With DFT-PBE, we obtain for Ta<sub>2</sub>O<sub>5</sub> (tantalum pentoxide) in Pmmn, orthorhombic ((010) plane strained biaxially by -1.5%) a longest center-to-vertex distance in the Ta coordination polyhedron of 2.250 Å and a strain along the (010) plane normal of 1.135 %.